Calculated properties

DFT (r2SCAN) predicts that ordered Ta₀.₅Nb₀.₅P (Imm2) has a relative energy E_rel (reference: C2 ordering) of -0.471 meV/atom.